DFT results

TlBC4N4 (I41/a) (gap: HSE06) was studied in the Bethe-Salpeter equation (on r²SCAN's bands), where its binding energy of the lowest singlet exciton by the Bethe-Salpeter equation equals 1.535 eV and its separation of the lowest singlet from the first that isn't dark equals 0.000 meV. Within the Bethe-Salpeter equation (on r²SCAN's bands), wolframite indium niobate is found to have a binding energy of the lowest singlet exciton by the Bethe-Salpeter equation of 0.758 eV, a height of the first bright exciton above the lowest singlet of 97 meV, a separation of the lowest singlet from the first that isn't dark of 97 meV, a total oscillator strength of the first bright exciton of 0.80 per nm³, a best-polarised oscillator strength of the first bright exciton of 2.4 per nm³ and a height of the lowest singlet exciton above the lowest triplet of 113.7 meV. barium indium tantalate (Fm-3m) (gap: HSE06) was studied in the Bethe-Salpeter equation (on r²SCAN's bands), where its binding energy of the lowest singlet exciton by the Bethe-Salpeter equation equals 1.116 eV, its height of the first bright exciton above the lowest singlet equals 454 meV, its separation of the lowest singlet from the first that isn't dark equals 454 meV, its total oscillator strength of the first bright exciton equals 4.31 per nm³, its best-polarised oscillator strength of the first bright exciton equals 4.3 per nm³ and its height of the lowest singlet exciton above the lowest triplet equals 251.4 meV. Ca3Ta2O8 (I4_1/a) (gap: HSE06) was studied in the Bethe-Salpeter equation (on r²SCAN's bands), where its binding energy of the lowest singlet exciton by the Bethe-Salpeter equation equals 1.283 eV, its height of the first bright exciton above the lowest singlet equals 239 meV, its separation of the lowest singlet from the first that isn't dark equals 14 meV, its total oscillator strength of the first bright exciton equals 0.14 per nm³, its best-polarised oscillator strength of the first bright exciton equals 0.2 per nm³ and its height of the lowest singlet exciton above the lowest triplet equals 293.8 meV. Within the Bethe-Salpeter equation (on r²SCAN's bands), Pr17Dy6SbO36 (P1) (gap: G0W0) is found to have a binding energy of the lowest singlet exciton by the Bethe-Salpeter equation of 0.614 eV, a total oscillator strength of the first bright exciton of 0.24 per nm³, a best-polarised oscillator strength of the first bright exciton of 0.7 per nm³ and a height of the lowest singlet exciton above the lowest triplet of 749.7 meV. barium hexatitanate (P-1) was studied in the Bethe-Salpeter equation (on r²SCAN's bands), where its binding energy of the lowest singlet exciton by the Bethe-Salpeter equation equals 0.605 eV, its height of the first bright exciton above the lowest singlet equals 61 meV, its separation of the lowest singlet from the first that isn't dark equals 61 meV, its total oscillator strength of the first bright exciton equals 0.20 per nm³, its best-polarised oscillator strength of the first bright exciton equals 0.6 per nm³ and its height of the lowest singlet exciton above the lowest triplet equals 74.4 meV. Within the Bethe-Salpeter equation (on r²SCAN's bands), Mg3Si2O5(OH)4 (P31m) is found to have a binding energy of the lowest singlet exciton by the Bethe-Salpeter equation of 0.882 eV, a height of the first bright exciton above the lowest singlet of 0.000 meV, a separation of the lowest singlet from the first that isn't dark of 0.000 meV, a total oscillator strength of the first bright exciton of 1.52 per nm³, a best-polarised oscillator strength of the first bright exciton of 2.3 per nm³ and a height of the lowest singlet exciton above the lowest triplet of 157.6 meV. Within the Bethe-Salpeter equation (on r²SCAN's bands), columbite calcium metaniobate (gap: G0W0) is found to have a binding energy of the lowest singlet exciton by the Bethe-Salpeter equation of 1.188 eV, a height of the first bright exciton above the lowest singlet of 214 meV, a separation of the lowest singlet from the first that isn't dark of 0.000 meV, a total oscillator strength of the first bright exciton of 0.67 per nm³, a best-polarised oscillator strength of the first bright exciton of 2.0 per nm³ and a height of the lowest singlet exciton above the lowest triplet of 152.6 meV. NZP-type KZr2(AsO4)3 was studied in the Bethe-Salpeter equation (on r²SCAN's bands), where its binding energy of the lowest singlet exciton by the Bethe-Salpeter equation equals 1.422 eV, its height of the first bright exciton above the lowest singlet equals 260 meV and its separation of the lowest singlet from the first that isn't dark equals 260 meV. Within the Bethe-Salpeter equation (on r²SCAN's bands), Ruddlesden–Popper Sr3Ti2O7 (I4/mmm) (gap: HSE06) is found to have a binding energy of the lowest singlet exciton by the Bethe-Salpeter equation of 0.330 eV, a height of the first bright exciton above the lowest singlet of 2 meV, a separation of the lowest singlet from the first that isn't dark of 2 meV, a total oscillator strength of the first bright exciton of 0.34 per nm³, a best-polarised oscillator strength of the first bright exciton of 0.5 per nm³ and a height of the lowest singlet exciton above the lowest triplet of 11.1 meV. tristrontium aluminate (I4/mmm) (gap: HSE06) was studied in the Bethe-Salpeter equation (on r²SCAN's bands), where its binding energy of the lowest singlet exciton by the Bethe-Salpeter equation equals 0.824 eV, its separation of the lowest singlet from the first that isn't dark equals 675 meV and its height of the lowest singlet exciton above the lowest triplet equals 22.4 meV. Within the Bethe-Salpeter equation (on r²SCAN's bands), Ta2P4O15 (P2_1) (gap: HSE06) is found to have a binding energy of the lowest singlet exciton by the Bethe-Salpeter equation of 2.670 eV, a height of the first bright exciton above the lowest singlet of 1754 meV, a separation of the lowest singlet from the first that isn't dark of 1344 meV, a total oscillator strength of the first bright exciton of 0.11 per nm³, a best-polarised oscillator strength of the first bright exciton of 0.3 per nm³ and a height of the lowest singlet exciton above the lowest triplet of 179.1 meV.